## amorphous Si$_3$N$_4$, surface groups: 4.3 NH$_2$/nm² + 4.3 NH/nm², reaction [C2H3O2]* + MoO2(acac)2 → acac* + [C2H3O2]MoO2(acac) (MoO2(acac)2 = bis(acetylacetonato)dioxomolybdenum) at a full inhibitor layer of acetic acid (bound by AcOH + NH2* → C2H3O2* + NH3; 4.3 per nm²), less one molecule per cell,, 1.16 nm² supercell, gas pressure 10 Pa
transition-state theory on HSE06-D3(BJ)//r2SCAN+rVV10 results
remark: not checked against measurements; a higher saddle may lie on the way; a structure isn't fully relaxed; crowded by its periodic images; from a constrained structure, not a true saddle; its edge-sharing tetrahedra may be unusually reactive; one patch of a glass that a learned potential made; the slab has a lower form; with estimated vibrations
log10 of the rate constant of the reaction from the adsorbed state in s⁻¹ (250 °C): -24.1

## methylated amorphous SiO$_2$ with 2.8 Si-CH$_3$/nm² and 1.4 OH/nm² (model of SiOCH), reaction O-[C4H12NSi]* + Ta(NMe2)5 → O-Ta(NMe2)4* + [C4H12NSi]NMe2 (Ta(NMe2)5 = pentakis(dimethylamido)tantalum) at a full inhibitor layer of bis(dimethylamino)dimethylsilane (bound by SiMe2(NMe2)2 + H* → SiC4H12N* + C2H7N; 0.7 per nm²), 1.45 nm² supercell, gas pressure 10 Pa
transition-state theory on ωB97M-V//r2SCAN+rVV10 results
remark: not checked against measurements; a higher saddle may lie on the way; from a constrained structure, not a true saddle; one patch of a glass that a learned potential made; the slab may have a lower form; with estimated vibrations
log10 of the rate constant of the reaction from the adsorbed state in s⁻¹ (250 °C): -15.0